DFT results

According to PBEsol+U+V (U and V by linear response), MgMo2O4 (Fd-3m) (element: Mo) has a band gap by PBEsol+U+V of 2.75 eV.